Simulation summary

At the optB88-vdW//rev-vdW-DF2 level, the dissociation of adsorbed CH3I into adsorbed CH3 and I on the Hf/N-terminated HfN(100) surface (remark: the same calculation in rev-vdW-DF2 missed its lab check; no saddle, as the path falls straight to the products; a reactant or product has no intact minimum) shows a highest energy on the proposed pathway, relative to the vapour-phase reactant of -0.97 eV.
According to rev-vdW-DF2, SiH3OC(CF3)(CHC(CF3)(O))(ads) → SiH2OC(CF3)(CHC(CF3)(O))(ads) + H(ads) on Rh(111) (remark: this method missed its lab check; it probably has a faster way to split; no saddle was found on the path; a reactant or product has no intact minimum; further bonds break past the saddle) has a highest energy on the proposed pathway, relative to the vapour-phase reactant of -0.34 eV.